{"formula": "a-InGaZnO4 (low density, 5.24 g/cc)", "case": "O atom (bonded to 1 In and 2 Ga; 2.92 Å from the defect) at an O vacancy holding one H (charge -1; as H on metal; the missing O was bonded to 2 Ga and 1 Zn; nearest metals Ga at 1.4 Å, Ga at 1.4 Å, Zn at 1.9 Å, Ga at 3.8 Å and In at 3.8 Å)", "xc": "LAK on r2SCAN geometries", "remark": "such values missed their lab check; a learned potential made the glass; metals trap two of the electrons, and in HSE06 such forms are almost never as stable as charge +1", "quadrupole coupling C_Q of ¹⁷O [MHz]": 5.44}